{"compound": "Li6O(AsO4)Br", "space_group": "F-43m", "method": "r2SCAN", "energy offset between the first and second valence bands [eV]": 0.00}
{"compound": "C2H10MgN8O4", "space_group": "P21/c", "method": "r²SCAN+rVV10", "energy offset between the first and second valence bands [eV]": 0.00}